Simulation summary

PET-MAD-S 1.6 (machine-learned potential) predicts that Ba₅SeS₃Te in Cm, no. 8 has a formation energy from the elements of -2.38 eV atom⁻¹.